First-principles data

## MnAl2TiO6 (space group R3, rhombohedral)
r2SCAN+U and HSE06 results
strongest IR peak position: 512 1/cm
IIR of the strongest band: 2087 km/mol
total integrated IR intensity: 9954 km/mol
highest polar LO phonon frequency: 806 1/cm

## Sr3As2 (space group Pnma)
HSE06 + spin-orbit coupling results
carrier concentration n = p in the undoped material at 900 K: 1.4e+16 per cm³

## BaCo2(AsO4)2 (space group R-3)
r2SCAN+U results
phonon free energy at 50 K: 68 meV/atom
phonon free energy at 100 K: 66 meV/atom
phonon free energy at 200 K: 56 meV/atom
phonon free energy at 298 K: 38 meV/atom
phonon free energy at 600 K: -53 meV/atom
phonon free energy at 1000 K: -228 meV/atom

## CdBeTe2 (space group Pmc2_1, orthorhombic), T = 300 K
r2SCAN+rVV10 results
grain-interior phonon thermal conductivity parallel to a at 100 nm grain size: 4.7 W m-1 K-1
phonon thermal conductivity in the b direction inside one 100 nm grain: 2.8 W m-1 K-1
intragranular κ_lat along the c axis (grain size 100 nm): 2.7 W m-1 K-1

## Hf2N2Se (space group P-3m1, trigonal)
r²SCAN results
specific heat capacity at constant volume cV (T = 298 K): 0.215 J/(g K)

## Sr2ZnAsP (space group Cmc21), at 300 K
r2SCAN+rVV10 results
percentage ratio of third-order to harmonic forces under classical thermal sampling: 18
4ph percentage of the scattering rate of heat-carrying modes: 11
coherence contribution to lattice thermal conductivity in percent: 9

## Ca2InAlS5 (space group Cmc2_1, orthorhombic)
r²SCAN results
remark: signs depend on the cell's orientation
r23 (electronic contribution): -0.16 pm/V
r13 (electronic contribution): 0.47 pm/V
r33 (electronic contribution): 0.43 pm/V
r51 (electronic contribution): 0.49 pm/V
r42 (electronic contribution): -0.17 pm/V

## BaGaGeH (space group P3m1, trigonal)
r²SCAN results
highest polar LO phonon frequency: 1286 1/cm

## AgAuS2 (space group C2/m), at 300 K
r2SCAN+rVV10 results
median free path ℓ of the phonons that carry heat: 10 nm
median vg (heat carriers): 1.8 km s⁻¹
median τ of heat-carrying phonons: 5.7 ps

## MnZr2TaO8 (space group C2/m, monoclinic), T = 600 K
r2SCAN+U results
lattice thermal conductivity (kL): 3.7 W m-1 K-1
lattice thermal conductivity without isotope scattering: 3.7 W m-1 K-1
lattice thermal conductivity at a grain size of 100 nm: 3.2 W m-1 K-1
thermal diffusivity of the lattice: 1.2 mm²/s
heat capacity at constant volume (Cv): 3.19 MJ/(m³ K)
heat-capacity-weighted anharmonic linewidth-to-frequency ratio in percent: 6.4

## Zn2TeO5 (space group C2/c, monoclinic)
HSE06 results
high-frequency dielectric constant: 3.86
index of refraction: 1.97
birefringence magnitude: 0.060
electronic zero-frequency reflectivity R(0): 0.106
αel: 10.4 Å³ per formula unit

## SrCa2BN3 (space group P4/mmm, tetragonal)
HSE06 results
high-frequency dielectric constant: 4.56
index of refraction: 2.14
birefringence magnitude: 0.324
electronic zero-frequency reflectivity R(0): 0.131
αel: 14.3 Å³ per formula unit